Compound  Functional  Effective isotropic shear modulus μ [GPa]  Isotropic modulus of elasticity E [GPa]  ν_iso  C11 [GPa]  C12 [GPa]  C13 [GPa]  observed
Ge  rVV10  41.1  98.8  0.204  95.7  35.5  35.5  shear modulus = 52 GPa (300 K, sqrt(C44(C11-C12)/2) from single-crystal constants), Young's modulus = 133 GPa (polycrystal, 298 K), Poisson's ratio = 0.28, C11 = 128.5 GPa (300 K), C12 = 48.3 GPa (diamond, 300 K)